Computed values

When HfZrCO (space group P4/mmm) is calculated with SCAN (remark: doubtful: it includes the strain energy of another functional's geometry), the E_f is -1.84 eV per atom.
We ran TPSS on chalcopyrite MgSiAs2 (space group I-42d) and found that its E_f is -0.34 eV per atom.
When Zr3Te2S2Se2 (space group Cm) is calculated with r²SCAN+rVV10, the E_f is -1.49 eV per atom.
When BeZnSnPbP4 (space group I-4) is calculated with r²SCAN, the E_f is -0.19 eV per atom.